First-principles data

When AsCu4P2Sr in P4/mmm, tetragonal is calculated with r2SCAN, the abs. cross section per particle volume (small sphere in water, 400–700 nm) is 11 μm²/μm³ and the abs. cross section per particle volume (small sphere in water, 700–1350 nm) is 11 μm²/μm³.
We ran r2SCAN on AuGaMgSc in F-43m, cubic and found that its abs. cross section per particle volume (small sphere in water, 400–700 nm) is 16 μm²/μm³ and its abs. cross section per particle volume (small sphere in water, 700–1350 nm) is 6.2 μm²/μm³.